## alpha-quartz SiO2 (P3221), defect pair of a boron dopant on a silicon site and a hydrogen interstitial defect (B_Si–H_i), net spin 1 μB at charge -1 and 0 μB at charge -2
r2SCAN results
remark: one charge is never the lowest (negative U); it has rearranged away from the named sites; the pair isn't bound at some charges; one vibration describes it poorly; such values missed their lab check
HR factor, q = -1, starting at the q = -2 geometry: 64
energy of the effective phonon mode at charge -1, 1D configuration coordinate for the -1/-2 transition: 34 meV
HR factor, q = -2, starting at the q = -1 geometry: 38
energy of the effective phonon mode at charge -2, 1D configuration coordinate for the -1/-2 transition: 67 meV
PL band width W(0 K) for hole capture by the -2 state: 0.67 eV

## hydroxylated α-Al2O3(0001) (15.3 bridging OH/nm²), band of the O-H stretch of OH bonded to two Al (the lower in wavenumber of 2 such; 4 modes per cell) at the reacting site before the step O-H* + HfI4 → O-HfI3* + HI, 1.4 nm² cell
PBEsol results
remark: not checked against measurements
IR band intensity per simulation cell (electric field along the surface normal): 28 km/mol

## amorphous In-Ga-Zn oxide (In:Ga:Zn = 1:3:2), O atom (neighbours Ga at 1.81 Å (which has 4 O), In at 2.11 Å (5 O), In at 2.24 Å (6 O)), defect-free, quenched sample 4
HSE06 ΔSCF on r²SCAN geometries results
remark: not checked against measurements; a learned potential made the glass
O 1s chemical shift in binding energy, referenced to the average of all O sites in the defect-free film: -0.67 eV

## reduced-density amorphous InGaZnO4 (ρ = 5.24 g cm⁻³), O atom (bonded to 2 Ga and 2 Zn; 3.66 Å from the defect) at an O vacancy holding two H (charge +2; as one H on metal and a hydroxyl; the missing O was bonded to 2 In and 2 Zn; nearest metals In at 2.0 Å, In at 2.2 Å, Zn at 2.2 Å, Zn at 2.3 Å and Ga at 3.4 Å)
LAK on r²SCAN geometries results
remark: such values missed their lab check; a learned potential made the glass
¹⁷O quadrupolar coupling constant C_Q: -3.01 MHz